Task: estimate the MACE-MPA-0 (machine-learned potential) result for the (11-20) surface of Ga5As4Sb (R3m) (4.1 Å film).
Answer: surface energy σ 0.47 J/m^2

Q: What does optB88-vdW give for a (11$\bar{2}$0)-oriented surface of α-Hf (4.8 Å thick layer) (remark: doubtful: it includes the strain energy of another functional's geometry)?
A: The surface energy σ is 2.07 J/m^2.

Task: estimate the PET-OMAD-S (machine-learned potential) result for a (1 1 0)-oriented surface of TiTaC (Imma) (4.3 Å thick layer).
Answer: surface energy σ 2.29 J/m^2

Q: What does LAK give for a (0 1 0)-oriented surface of CaMgC$_4$ (Cm) (7.4 Å thick layer) (remark: doubtful: it includes the strain energy of another functional's geometry)?
A: The surface energy σ is 0.46 J/m^2.

Task: estimate the PBE result for a (11$\bar{2}$0)-oriented surface of ordered AlAs$_{0.5}$Sb$_{0.5}$ (P3m1) (6.3 Å thick layer) (remark: doubtful: it includes the strain energy of another functional's geometry).
Answer: surface energy σ 0.53 J/m^2

Task: estimate the PBE result for a (1 0 0)-oriented surface of TiMoN (I$\bar{4}$m2) (6.4 Å thick layer).
Answer: surface energy σ 1.82 J/m^2

Task: estimate the MACE-MPA-0 (machine-learned potential) result for a (11$\bar{2}$0)-oriented surface of CdZnSSe (R3m) (8.2 Å thick layer).
Answer: surface energy σ 0.20 J/m^2

Q: What does PBEsol give for a (1 1 0)-oriented surface of chalcopyrite CuInSe$_2$ (I$\bar{4}$2d) (6.2 Å thick layer) (remark: doubtful: it includes the strain energy of another functional's geometry)?
A: The surface energy σ is 0.38 J/m^2.

Task: estimate the PBEsol result for the (010) surface of β-ZrSi (Cmcm) (14.8 Å film).
Answer: surface energy σ 2.25 J/m^2

Task: estimate the PBEsol result for a (11$\bar{2}$0)-oriented surface of θ-TaN (8.8 Å thick layer).
Answer: surface energy σ 3.47 J/m^2

Task: estimate the MACE-MPA-0 (machine-learned potential) result for a (11$\bar{2}$0)-oriented surface of GaAlO$_3$ (R3c) (7.3 Å thick layer).
Answer: surface energy σ 1.54 J/m^2

Task: estimate the PBEsol result for the (110) surface of ZnCdTe2 (I-42d) (4.5 Å film).
Answer: surface energy σ 0.26 J/m^2

Task: estimate the r²SCAN result for the (001) surface of pyrite-type SiP2 (Pa-3) (5.7 Å film) (remark: doubtful: it includes the strain energy of another functional's geometry).
Answer: surface energy σ 0.52 J/m^2

Q: What does PBEsol give for a (1 1 0)-oriented surface of ordered In$_{0.5}$Ga$_{0.5}$P (Pmn2$_1$) (10.7 Å thick layer)?
A: The surface energy σ is 0.97 J/m^2.

Q: What does optB88-vdW give for a (1 0 0)-oriented surface of AgIn (C2/m) (7.2 Å thick layer) (remark: doubtful: it includes the strain energy of another functional's geometry)?
A: The surface energy σ is 0.56 J/m^2.

Task: estimate the PET-OMAD-S (machine-learned potential) result for a (1 0 0)-oriented surface of HfNi$_2$Si$_2$ (I4/mmm) (5.6 Å thick layer).
Answer: surface energy σ 2.27 J/m^2

Task: estimate the PBE result for a (1 1 0)-oriented surface of MnFeNi (I4mm) (5.2 Å thick layer) (remark: not the ground state).
Answer: surface energy σ 2.15 J/m^2

Task: estimate the MACE-MPA-0 (machine-learned potential) result for the (001) surface of HfZrO4 (P21) (10.6 Å film) (remark: doubtful: the cells may differ in a second way, such as a distortion that only some of them made, so their differences needn't come from the stated change).
Answer: surface energy σ 2.32 J/m^2

Q: What does LDA give for a (0 0 1)-oriented surface of B1 CsCl (10.4 Å thick layer) (remark: doubtful: it includes the strain energy of another functional's geometry)?
A: The surface energy σ is 0.18 J/m^2.

Q: What does r²SCAN give for a (0 0 1)-oriented surface of Cu$_3$Al (Pmmn) (4.6 Å thick layer) (remark: doubtful: it includes the strain energy of another functional's geometry)?
A: The surface energy σ is 1.46 J/m^2.

Q: What does PET-OMat-S (machine-learned potential) give for a (11$\bar{2}$0)-oriented surface of ordered MgS$_{0.25}$Se$_{0.75}$ (P$\bar{6}$m2) (6.7 Å thick layer)?
A: The surface energy σ is 0.41 J/m^2.

Experiment gives TiO2 (brookite, Pbca) a mean surface energy of 1 J/m² (calorimetry).
Q: What does Buckingham (force field) give for a (0 1 0)-oriented surface of brookite (TiO$_2$) (13.9 Å thick layer)?
A: The surface energy σ is 2.18 J/m^2.

Q: What does AM05 give for a (1 0 0)-oriented surface of Co$_2$CSe (Pmn2$_1$) (7.0 Å thick layer) (remark: doubtful: it includes the strain energy of another functional's geometry)?
A: The surface energy σ is 0.84 J/m^2.

Experimentally, Co (β (HCP), P63/mmc) has a mean surface energy of 2.1 J/m².
Task: estimate the PBE result for a (10$\bar{1}$0)-oriented surface of hcp Co (13.0 Å thick layer).
Answer: surface energy σ 2.27 J/m^2